Calculated properties

formula	case	functional	remark	log10 of the permeability in mol/(m s Pa) (that cell's, dilute gas, 25 °C)	log10 of the permeability in mol/(m s Pa) (that cell's, dilute gas, 200 °C)	log10 of the permeability in mol/(m s Pa) (that cell's, dilute gas, 400 °C)	log10 of the permeability in mol/(m s Pa) (that cell's, dilute gas, 900 °C)
amorphous SiO2 (densified)	one Xe atom, diffusion bottleneck of a single cell, in an Si7O7 ring, centered 1.89 Å from the closest atom of the guest-free glass, closest contact d(Xe–O) = 2.73 Å	transition-state theory on r2SCAN+rVV10	not checked against measurements; the glass is a bond-switching model; uncertain by an order of magnitude or more; a real film may be far more permeable	-92.4	-63.7	-49.1	-34.4